DFT results

r²SCAN+rVV10 predicts that the mercury cadmium selenide Hg2CdSe3 (No. 9) has a net magnetization of 0.0 μB/atom.

r²SCAN predicts that Ti4Ga3Ge5 (I-4m2) has a net magnetization of 0.0 μB/atom.

HSEsol predicts that BaGe2O5 (Cmce) has a net magnetization of 0.0 μB/atom.

r²SCAN predicts that Gd12TaNb3O28 (C2/m) (remark: the magnetic order is undecided) has a net magnetization of 0.6 μB/atom.